DFT (PBE) gives substitutional Mg on the Ga site in rhombohedral In3GaO6 in R3 (1 out of 4) (remark: doubtful: the moment doesn't fit the electron count, so bands are partly filled on this k-mesh) a net spin moment of the cell of 0.568 μB and a largest spin moment on one atom of 0.036 μB.